DFT results

Crystal  Symmetry  Case  Functional  Remark  Result
a-In–Ga–Zn–O with cation ratio In:Ga:Zn = 1:2:1  -  Ga atom (bonded to 4 O; 3.57 Å from the defect) at an O vacancy (charge +2; the missing O was bonded to 1 In, 2 Ga and 1 Zn; nearest metals Ga at 2.4 Å, Zn at 2.5 Å, In at 2.5 Å, Ga at 2.8 Å and Ga at 3.6 Å)  r²SCAN  not checked against measurements; a learned potential made the glass; without the cell's charged background, about 0.2 eV higher per unit of positive charge; with the core hole its sign may differ  Ga 1s BE shift (initial state only) vs. mean Ga BE of the defect-free film -0.09 eV; ΔE<sub>B</sub>(Ga 1s, initial state) with respect to the same site in the defect-free cell 0.08 eV
diamond-cubic Ge  Fd-3m  vacancy of Ge next to a vacancy of Ge, at the measured lattice, charge -2, spin 1, about C2h symmetry, nucleus: Ge with 4 Ge at 2.45 to 2.49 Å, 2.49 Å from the atom with the most spin, mean of 4 alike  PBEsol on HSE06 geometries  the ground state is unsure; probably depends on the cell's size  atomic spin population (Voronoi partitioning) 0.021 electrons
Si(100) 2×1 with both atoms of every dimer bearing one H  -  etch step (*O)(*Si)(*SiH)SiH + H(g) → (*O)(*Si)SiH2 + *SiH• (H• breaking the Si-Si dimer bond; O inserted in one of its back bonds), cell area 1.18 nm²  RPBE//r²SCAN+rVV10  not checked against measurements  reaction energy from the separated reactants to the product -1.22 eV
wurtzite zinc monoxide  P6<sub>3</sub>mc  nitrogen dopant on an oxygen site (N<sub>O</sub>), q = 0, S = 1/2, approximate Cs symmetry  r²SCAN on HSE06 geometries  its structure isn't quite that of the measured centre  total spin population on the N atoms 0.60 electrons; total spin population on the O atoms 0.23 electrons; total spin population on the Zn atoms 0.17 electrons
gaseous InEtCl2  -  name: dichloro(ethyl)indium  binary-encounter-Bethe (BEB) theory on Hartree-Fock orbitals with an ωB97M-V threshold  not checked against measurements  Maxwellian electron-impact ionization rate coefficient at T<sub>e</sub> = 2 eV 2.6e-16 m³/s; Maxwellian electron-impact ionization rate coefficient at T<sub>e</sub> = 3 eV 2.5e-15 m³/s; Maxwellian electron-impact ionization rate coefficient at T<sub>e</sub> = 5 eV 1.8e-14 m³/s; Maxwellian electron-impact ionization rate coefficient at T<sub>e</sub> = 10 eV 1e-13 m³/s
the gas-phase ion-pair formation e⁻ + Rh(allyl)2 → Rh(allyl)⁺ + allyl⁻ + e⁻  -  -  ωB97M-V//ωB97X-D3(BJ)  not checked against measurements; unsure, as CCSD(T) disagrees  thermodynamic threshold energy at 0 K 8.84 eV
tantalum trialuminide  I4/mmm  D0_22 structure, 0.2 at.% excess Ta  r²SCAN + transition-state theory with r²SCAN vibrations  this method missed its lab check on diffusion in compounds; a lower path may exist  E<sub>a</sub> of the formula-unit net-transport diffusivity (not tracer) at 300 °C, ∥ c 2.91 eV; log10[D<sub>f</sub>.u. (cm² s⁻¹)] for net mass transport, not tracer diffusion, at 100 °C, ∥ c -42.6; log10[D<sub>f</sub>.u. (cm² s⁻¹)] for net mass transport, not tracer diffusion, at 300 °C, ∥ c -28.8; log10[D<sub>f</sub>.u. (cm² s⁻¹)] for net mass transport, not tracer diffusion, at 400 °C, ∥ c -25.0; frequency factor D<sub>0</sub> for net mass transport of complete formula units along [001], not tracer diffusion 0.0006 cm²/s; pressure-derived activation volume V<sub>a</sub> of the formula-unit mass-transport diffusivity (non-tracer), along [001] 0.82 atomic volumes
niobium monoarsenide  I4<sub>1</sub>md  suspended (001)-oriented film, 1.18 nm in thickness,, thickness: 8 atomic layers, faces: nonequivalent, top termination: Nb, top-face adsorbate: F (ordered, 8.3 atoms/nm²), T: 300 K, current: in-plane <100> axis of lower conductance, projection: atomic spheres  r²SCAN  -  layer-resolved ballistic conductance fraction (layer 6 from the top, As plane) 2.8 %; layer-resolved ballistic conductance fraction (layer 7 from the top, Nb plane) 17.9 %; layer-resolved ballistic conductance fraction (layer 8 from the top, As plane) 16.7 %
Al(iPr-amd)(CH3) adsorbed on Co(0001)  -  iPr-amd: N,N'-diisopropylacetamidinate  rev-vdW-DF2  this method missed its lab check  formation energy referenced to solid Al and gas-phase CH<sub>4</sub>, NH<sub>3</sub> and H<sub>2</sub> 4.53 eV
cubic rocksalt (B1) AlN with 20.8% boron substitution on the cation sublattice  -  fully relaxed Al<sub>38</sub>B<sub>10</sub>N<sub>48</sub> supercell, one special quasi-random structure  r²SCAN+rVV10  not checked against measurements  lattice constant a 4.051 Å
WNiP2  P63/mmc  -  r²SCAN + Boltzmann transport with electron-phonon scattering  this method missed its lab check on Hall coefficients for a constant mean free path  normal Hall coefficient at 295 K (low field along a, negative for n-type conduction) 3.68 ×10⁻¹⁰ m³/C; initial slope dρ_H/dB of the ordinary Hall resistivity at 295 K for B ∥ c (negative if electron-like) -9.98 ×10⁻¹⁰ m³/C; orientationally averaged weak-field ordinary Hall coefficient at 295 K -0.873 ×10⁻¹⁰ m³/C
Ir(111), with a quarter layer of O in fcc hollows (2×2)  -  surface Ir atom (bonded to 9 Ir, and to N of the adsorbate; 1.1 Å below the adsorbate-free surface's top heavy atom) beside reacted SiMe3(NMe2) (split into C4H12NSi (on Ir and O) and CH3 (on O)), coverage 0.98 per nm²  r²SCAN ΔSCF on r²SCAN+rVV10 geometries  its lab check passed, but had no case like this; other products may be lower  BE(Ir 4f7/2) relative to the Fermi edge with single-line experimental calibration 60.40 eV; binding energy offset of the iridium 4f7/2 photoemission peak from the substrate's own peak -0.41 eV; initial-state term of ΔE<sub>B</sub>(Ir 4f7/2) relative to the substrate line -0.45 eV; core-hole screening contribution to the Ir 4f7/2 BE shift relative to the substrate signal 0.04 eV
Si-terminated C49-TiSi<sub>2</sub>(021) slab (cell edges a < c < b) with adsorbed CH<sub>2</sub>  -  -  rev-vdW-DF2  -  q<sub>ads</sub> (Bader) -1.07 e; work function change upon adsorption at one adsorbate per 1.36 nm² -0.06 eV; upper end of the adsorbate's harmonic vibrational spectrum 3053 1/cm
aqueous conversion of [Zn(C4H5O6)(H2O)4]⁺ (octahedral, singlet, ligand bound by 1 alcohol OH and 1 carboxyl O, protonated at alcohol O, carboxyl O and coordinated alcohol O) to [Zn(C4H5O6)(H2O)5]⁺ (octahedral, singlet, ligand bound by 1 carboxyl O, protonated at alcohol O ×2 and carboxyl O)  -  balanced by liquid water; ligand, in any protonation state: L-tartrate  ωB97M-V/SMD//B3LYP-D4 with 12 explicit outer waters and a learned potential's vibrations  not checked against measurements; unsure by about 10 kJ/mol  Gibbs energy change under standard-state conditions at 25 °C 18.0 kJ mol⁻¹
rearranged form of bare monoclinic HfO2(001)  -  recoil ejection of O from the surface, single recoil event of 10.43 eV, outermost O knocked outward at 0° to the surface normal, 2 O-Hf bonds to the substrate, 1.06 nm² supercell at 0 K  r²SCAN molecular dynamics  -  normal kinetic energy of the O atom at 4.94 fs 8.58 eV; normal kinetic energy of the O atom at 10.77 fs 5.26 eV; normal kinetic energy of the O atom at 17.06 fs 3.15 eV; normal kinetic energy of the O atom at 26.51 fs 2.07 eV; normal kinetic energy of the O atom at 38.19 fs 1.32 eV; normal kinetic energy of the O atom at 52.41 fs 0.90 eV
clean Ru(0001) surface  -  reaction [C5H7O2]* + Ru(cymene)(chd) → [C5H7O2]Ru(cymene)* + chd (Ru(cymene)(chd) = (1,3-cyclohexadiene)(p-cymene)ruthenium) at a full inhibitor layer of acetylacetone (enol) (bound by Hacac → C5H7O2* + ½ H2; 2.5 per nm²), supercell area of 1.57 nm²  optB88-vdW//r²SCAN+rVV10  not checked against measurements; other bonds change too  reaction energy from the separated reactants to the separated products 1.97 eV
cleavage of hydrogen from surface-bound SiHCl, with SiCl and H both staying adsorbed, on tetragonal MoSi<sub>2</sub>(112) terminated by silicon  -  -  harmonic transition-state theory on r²SCAN+rVV10//rev-vdW-DF2  the same calculation in rev-vdW-DF2 missed its lab check on barriers; the barrier may be too low, as DFT didn't follow the whole path  lg(k<sub>fwd</sub>/s⁻¹) at 200 °C 5.9; lg(k<sub>fwd</sub>/s⁻¹) at 300 °C 7.2; lg(k<sub>fwd</sub>/s⁻¹) at 400 °C 8.0
silicon-doped HfO<sub>2</sub> in the polar Pca2_1 phase, Si on 6.25% of cation sites  -  (111)-oriented film at +2% biaxial strain, single Hf<sub>30</sub>Si<sub>2</sub>O<sub>64</sub> special quasirandom structure  r²SCAN+rVV10  the polar phase is strongly distorted  Si effective coordination number 5.0; average bond distance of Si to its bonded neighbors 1.784 Å; Hf effective coordination number 6.3; average bond distance of Hf to its bonded neighbors 2.116 Å; O effective coordination number 3.0; average bond distance of O to its bonded neighbors 2.079 Å
amorphous InGaZnO<sub>4</sub> generated with a cooling rate of 3 K/ps  -  O atom (bonded to 1 In, 1 Ga and 2 Zn; to 1 Ga and 2 Zn without the defect; 3.94 Å from the defect) at an O vacancy (charge 0; the missing O was bonded to 3 Ga; nearest metals Ga at 1.7 Å, Ga at 1.9 Å, Ga at 2.4 Å, Ga at 2.8 Å and Zn at 3.3 Å)  r²SCAN  such values missed their lab check; a learned potential made the glass; the sign means little, as η is near 1  oxygen-17 quadrupolar coupling C_Q 2.16 MHz; EFG tensor asymmetry 0.91
Mo((CH3)3CN)(N(CH3)2)2 adsorbed on Mo(110) precovered with 9.1 O per nm²  -  A = 1.75 nm²  RPBE//rev-vdW-DF2  the same calculation in rev-vdW-DF2 missed its lab check on clean surfaces  formation energy referenced to solid Mo and gas-phase CH<sub>4</sub>, NH<sub>3</sub> and H<sub>2</sub> 8.85 eV; adsorption energy relative to that on the clean surface (positive = destabilized) 1.12 eV
gas-phase reaction CoCp(CO)2 → Co(CO)2 + Cp  -  -  a collision-limit estimate on PBE0-D3(BJ) with Lindemann falloff  not checked against measurements  log10 of the upper limit to the rate constant in s⁻¹ at 300 °C in 100 Pa of N<sub>2</sub> -10.4
strained Si(001)-2x1:H (−3.0% in-plane, negative for compression)  -  reaction C (second layer) + Si (top layer) → C (top layer) + Si (second layer) (direct exchange between the top two layers; the two bonded atoms swap places directly, with no adatom or vacancy to help), surface supercell of 2.22 nm²  transition-state theory on HSE06-D3(BJ)//r²SCAN+rVV10 with a ωB97M-V cluster correction  not checked against measurements  log10 of the rate constant in s⁻¹ at 400 °C -11.9; log10 of the rate constant in s⁻¹ at 600 °C -6.0; log10 of the rate constant in s⁻¹ at 800 °C -2.3; log10 of the rate constant in s⁻¹ at 1000 °C 0.2
RhSi  Pnma  H migration by the interstitial mechanism, at the highest saddle for diffusion along [010], H next to 1 Rh and 2 Si  r²SCAN  -  shortest H-Rh interatomic distance 1.63 Å; shortest H-Si interatomic distance 1.95 Å; distance from H to the nearest ideal Rh lattice site 1.63 Å; hydrogen hopping distance 1.45 Å
the gas-phase ion-pair formation e⁻ + WCl3(NH2) → WCl2(NH2)⁺ + Cl⁻ + e⁻  -  -  r²SCAN-D4//ωB97X-D3(BJ)  not checked against measurements; a ground state's spin is unsure  thermodynamic threshold energy at 0 K 7.83 eV